Within r²SCAN+U, Fe1 Li1 Mn1 O4 [Cm] is found to have a largest atomic moment of 3.89 μB, a magnetisation of 0.00 T and a lead of parallel spins over the best other order of -102 meV per magnetic atom.
Within PBE, Cr1 Cs4 Pt1 Se4 [Pmmn] is found to have a largest atomic moment of 3.38 μB, a magnetisation of 0.00 T and a lead of parallel spins over the best other order of -9.9 meV per magnetic atom.
Within PBE, Ag1 Cl6 Cs2 Mo1 [Fm-3m] is found to have a largest atomic moment of 2.02 μB, a magnetisation of 0.00 T and a lead of parallel spins over the best other order of -4 meV per magnetic atom.
Within r²SCAN+U, Mn5 Na3 O10 [C2/m] is found to have a largest atomic moment of 3.34 μB, a magnetisation of 0.00 T and a lead of parallel spins over the best other order of -15 meV per magnetic atom.
Ca1 Mo1 O3 [P-1] was studied in r²SCAN+U, where its largest atomic moment equals 1.09 μB, its magnetisation equals 0.00 T and its lead of parallel spins over the best other order equals -9 meV per magnetic atom.
Fe3 O8 Si2 [C2/m] was studied in r²SCAN+U, where its largest atomic moment equals 3.99 μB, its magnetisation equals 0.00 T and its lead of parallel spins over the best other order equals -10 meV per magnetic atom.
Within r²SCAN+rVV10, Cl6 Fe1 Tl1 [R-3] is found to have a largest atomic moment of 3.93 μB, a magnetisation of 0.00 T and a lead of parallel spins over the best other order of -17 meV per magnetic atom.
Within r2SCAN, Mn1 Na2 O4 [Fd-3m] is found to have a largest atomic moment of 0.86 μB, a magnetisation of 0.14 T, a size of the spin polarisation at Fermi level of 100 % and a lead of parallel spins over the best other order of 26 meV per magnetic atom.